{"formula": "Sr2NiCu3Sn4", "sg": "P-4m2", "xc": "r²SCAN", "reflectance (450 nm) [%]": 44, "reflectance (550 nm) [%]": 44, "reflectance (633 nm) [%]": 60, "reflectance (650 nm) [%]": 62}
{"formula": "LaYPTe", "sg": "R3m", "xc": "r2SCAN+rVV10", "reflectance (450 nm) [%]": 29, "reflectance (550 nm) [%]": 26, "reflectance (633 nm) [%]": 28, "reflectance (650 nm) [%]": 27}
{"formula": "CaRh2GeSi", "sg": "P4/nmm", "xc": "r²SCAN", "reflectance (450 nm) [%]": 46, "reflectance (550 nm) [%]": 56, "reflectance (633 nm) [%]": 62, "reflectance (650 nm) [%]": 63}
{"formula": "MgNi5As3", "sg": "Cmcm", "xc": "r²SCAN", "reflectance (450 nm) [%]": 45, "reflectance (550 nm) [%]": 52, "reflectance (633 nm) [%]": 59, "reflectance (650 nm) [%]": 59}
{"formula": "Er2Mg3Ru", "sg": "P4/mmm", "xc": "r²SCAN", "reflectance (450 nm) [%]": 65, "reflectance (550 nm) [%]": 66, "reflectance (633 nm) [%]": 68, "reflectance (650 nm) [%]": 68}
{"formula": "Rh4CuGe2", "sg": "R-3m", "xc": "r²SCAN", "reflectance (450 nm) [%]": 43, "reflectance (550 nm) [%]": 53, "reflectance (633 nm) [%]": 52, "reflectance (650 nm) [%]": 52}
{"formula": "YPdPtAl", "sg": "P63mc", "xc": "r²SCAN", "reflectance (450 nm) [%]": 39, "reflectance (550 nm) [%]": 47, "reflectance (633 nm) [%]": 64, "reflectance (650 nm) [%]": 65}
{"formula": "Y2CBi", "sg": "P63/mmc", "xc": "r²SCAN", "reflectance (450 nm) [%]": 48, "reflectance (550 nm) [%]": 52, "reflectance (633 nm) [%]": 51, "reflectance (650 nm) [%]": 51}
{"formula": "CaHg4F12", "sg": "I4/mmm", "xc": "r²SCAN", "reflectance (450 nm) [%]": 6, "reflectance (550 nm) [%]": 5, "reflectance (633 nm) [%]": 4, "reflectance (650 nm) [%]": 5}
{"formula": "ZrAgInGa", "sg": "Pmmm", "xc": "r²SCAN", "reflectance (450 nm) [%]": 54, "reflectance (550 nm) [%]": 54, "reflectance (633 nm) [%]": 50, "reflectance (650 nm) [%]": 50}
{"formula": "Ce7O12", "sg": "R-3", "xc": "r2SCAN+U", "reflectance (450 nm) [%]": 17, "reflectance (550 nm) [%]": 15, "reflectance (633 nm) [%]": 14, "reflectance (650 nm) [%]": 14}
{"formula": "PdSnAs2", "sg": "C2/m", "xc": "r²SCAN", "reflectance (450 nm) [%]": 58, "reflectance (550 nm) [%]": 56, "reflectance (633 nm) [%]": 57, "reflectance (650 nm) [%]": 58}
{"formula": "Pd2PtAs", "sg": "Cmcm", "xc": "r²SCAN", "reflectance (450 nm) [%]": 46, "reflectance (550 nm) [%]": 54, "reflectance (633 nm) [%]": 57, "reflectance (650 nm) [%]": 57}
{"formula": "BaAuGe2", "sg": "Cmcm", "xc": "r²SCAN", "reflectance (450 nm) [%]": 44, "reflectance (550 nm) [%]": 44, "reflectance (633 nm) [%]": 47, "reflectance (650 nm) [%]": 48}
{"formula": "PdInBi", "sg": "F-43m", "xc": "r²SCAN", "reflectance (450 nm) [%]": 58, "reflectance (550 nm) [%]": 67, "reflectance (633 nm) [%]": 67, "reflectance (650 nm) [%]": 67}
{"formula": "Tb2Ru3Si5", "sg": "Ibam", "xc": "r²SCAN", "reflectance (450 nm) [%]": 43, "reflectance (550 nm) [%]": 43, "reflectance (633 nm) [%]": 44, "reflectance (650 nm) [%]": 45}
{"formula": "La3PtAu2", "sg": "Immm", "xc": "r²SCAN", "reflectance (450 nm) [%]": 34, "reflectance (550 nm) [%]": 86, "reflectance (633 nm) [%]": 83, "reflectance (650 nm) [%]": 81}
{"formula": "ordered Sr0.5Ca2.5Cd2", "sg": "P4/mmm", "xc": "r²SCAN", "reflectance (450 nm) [%]": 51, "reflectance (550 nm) [%]": 54, "reflectance (633 nm) [%]": 62, "reflectance (650 nm) [%]": 64}
{"formula": "RhAs2", "sg": "Pnnm", "xc": "r²SCAN", "reflectance (450 nm) [%]": 46, "reflectance (550 nm) [%]": 43, "reflectance (633 nm) [%]": 44, "reflectance (650 nm) [%]": 44}
{"formula": "Sc6ZnBi2", "sg": "P-62m", "xc": "r²SCAN", "reflectance (450 nm) [%]": 38, "reflectance (550 nm) [%]": 40, "reflectance (633 nm) [%]": 45, "reflectance (650 nm) [%]": 45}
{"formula": "Mg2NiIr", "sg": "Fm-3m", "xc": "r²SCAN", "reflectance (450 nm) [%]": 55, "reflectance (550 nm) [%]": 59, "reflectance (633 nm) [%]": 66, "reflectance (650 nm) [%]": 67}
{"formula": "MgRh", "sg": "C2/m", "xc": "r²SCAN", "reflectance (450 nm) [%]": 61, "reflectance (550 nm) [%]": 65, "reflectance (633 nm) [%]": 62, "reflectance (650 nm) [%]": 61}
{"formula": "Ba2SnSbO6", "sg": "Fm-3m", "xc": "r²SCAN", "reflectance (450 nm) [%]": 5, "reflectance (550 nm) [%]": 1, "reflectance (633 nm) [%]": 9, "reflectance (650 nm) [%]": 14}
{"formula": "TiRh2", "sg": "Pnma", "xc": "r²SCAN", "reflectance (450 nm) [%]": 58, "reflectance (550 nm) [%]": 55, "reflectance (633 nm) [%]": 57, "reflectance (650 nm) [%]": 57}
{"formula": "Ba2Pt", "sg": "P-3m1", "xc": "r2SCAN+rVV10", "reflectance (450 nm) [%]": 22, "reflectance (550 nm) [%]": 35, "reflectance (633 nm) [%]": 45, "reflectance (650 nm) [%]": 46}
{"formula": "ZnIn2Bi", "sg": "P4/mmm", "xc": "r2SCAN+rVV10", "reflectance (450 nm) [%]": 87, "reflectance (550 nm) [%]": 87, "reflectance (633 nm) [%]": 88, "reflectance (650 nm) [%]": 87}
{"formula": "SrCa2Mg", "sg": "P4mm", "xc": "r²SCAN", "reflectance (450 nm) [%]": 52, "reflectance (550 nm) [%]": 62, "reflectance (633 nm) [%]": 70, "reflectance (650 nm) [%]": 71}
{"formula": "Mg2Ir2Zn3", "sg": "C2/m", "xc": "r²SCAN", "reflectance (450 nm) [%]": 55, "reflectance (550 nm) [%]": 60, "reflectance (633 nm) [%]": 64, "reflectance (650 nm) [%]": 64}
{"formula": "Y2NbPt9", "sg": "P4/mmm", "xc": "r²SCAN", "reflectance (450 nm) [%]": 60, "reflectance (550 nm) [%]": 60, "reflectance (633 nm) [%]": 59, "reflectance (650 nm) [%]": 59}
{"formula": "Sn3As2P", "sg": "I4/mmm", "xc": "r²SCAN", "reflectance (450 nm) [%]": 73, "reflectance (550 nm) [%]": 75, "reflectance (633 nm) [%]": 70, "reflectance (650 nm) [%]": 68}
{"formula": "Zr3Rh4Ge2Si2", "sg": "Immm", "xc": "r²SCAN", "reflectance (450 nm) [%]": 50, "reflectance (550 nm) [%]": 53, "reflectance (633 nm) [%]": 52, "reflectance (650 nm) [%]": 52}
{"formula": "Y2PtSe", "sg": "Cmcm", "xc": "r²SCAN", "reflectance (450 nm) [%]": 35, "reflectance (550 nm) [%]": 34, "reflectance (633 nm) [%]": 31, "reflectance (650 nm) [%]": 31}